SrCa2CdO4 [R-3m], temperature: 300 by r2SCAN → r2SCAN BTE lattice thermal conductivity along c at room temperature 4.99 W/m-K
GeSiTe3 [P21/c], temperature: 300 by r2SCAN+D4 → r2SCAN BTE lattice thermal conductivity along c at room temperature 1.03 W/m-K
Zn2V2O7 [P21/c], temperature: 300, grain: 50 by r2SCAN → r2SCAN BTE lattice thermal conductivity along c at room temperature 2.83 W/m-K, fraction of bulk lattice thermal conductivity retained at a grain size of 50 nm at room temperature (r2SCAN) 63.9 %
Zn4SeS3 [I-42m], temperature: 300 by r2SCAN → r2SCAN BTE lattice thermal conductivity along c at room temperature 23.54 W/m-K
yttrium tantalum oxide (YTa3O9) [P2_1/m, no. 11], temperature: 300 by r2SCAN → r2SCAN BTE lattice thermal conductivity along c at room temperature 6.48 W/m-K
Ti(CO3)2 [Pa-3, no. 205], temperature: 300 by r2SCAN → r2SCAN BTE lattice thermal conductivity along c at room temperature 1.38 W/m-K
In3SbTe3 [Cm, no. 8], temperature: 300, grain: 20 by r2SCAN+rVV10 → r2SCAN BTE lattice thermal conductivity along c at room temperature 1.28 W/m-K
MgBe2Te3 [Cmc21], temperature: 300 by r2SCAN+rVV10 → r2SCAN BTE lattice thermal conductivity along c at room temperature 18.48 W/m-K
AgCuCdSiTe4 [I-4, no. 82], temperature: 300 by r2SCAN → r2SCAN BTE lattice thermal conductivity along c at room temperature 2.09 W/m-K
AgCuZnSnTe4 [I-4, no. 82], temperature: 300 by r2SCAN → r2SCAN BTE lattice thermal conductivity along c at room temperature 3.36 W/m-K
ZrO2 [P42/nmc], temperature: 300, grain: 1 by r2SCAN → r2SCAN BTE lattice thermal conductivity along c at room temperature 4.34 W/m-K; vs experiment: thermal conductivity 2.5 W/(m K) (tetragonal, ceramic, 293 K, Y2O3-stabilised (Y-TZP))
lanthanum vanadium oxide (LaVO4) [P2_1/c, no. 14], temperature: 300 by r2SCAN → r2SCAN BTE lattice thermal conductivity along c at room temperature 2.53 W/m-K
Ag2CdGeSe4 [I-4, no. 82], temperature: 300 by r2SCAN → r2SCAN BTE lattice thermal conductivity along c at room temperature 0.47 W/m-K
chalcopyrite ZnSnAs2 [I-42d, no. 122], temperature: 300 by r2SCAN → r2SCAN BTE lattice thermal conductivity along c at room temperature 18.06 W/m-K; vs experiment: thermal conductivity 15 W/(m K) (chalcopyrite, 300 K)
scandium tin telluride (Sc2SnTe4) [C2/m, no. 12], temperature: 300, grain: 50 by r2SCAN → r2SCAN BTE lattice thermal conductivity along c at room temperature 1.49 W/m-K, fraction of bulk lattice thermal conductivity retained at a grain size of 50 nm at room temperature (r2SCAN) 67.3 %
stannite Cu2CdSiTe4 [I-42m, no. 121], temperature: 300, grain: 50 by r2SCAN → r2SCAN BTE lattice thermal conductivity along c at room temperature 4.11 W/m-K